Ge4 Sn3 Zr10 (P31m), spin-unpolarized by DFT (r2SCAN) -> B$_{0}$ 122 GPa
Hf1 K2 Mg1 Te4 (P2/m) by r²SCAN+rVV10 -> density ρ 5.14 g/cc, E$_{compound}$ − E$_{competing}$ phases 4 meV atom⁻¹, cohesive energy per atom 3.68 eV/atom
Na$_{3}$C$_{26}$(BH$_{4}$)$_{2}$ (P1) by r²SCAN+rVV10 -> volume 9.5 Å3/atom
Al4 Ir2 Mn1 (R$\bar{3}$m) by DFT (r2SCAN) -> site magnetic moment (max.) 3.51 Bohr magnetons, magnetization 0.37 T, Fermi-level spin polarization magnitude 29 %, energy gain of the FM state over the most stable alternative spin configuration 10 meV per magnetic atom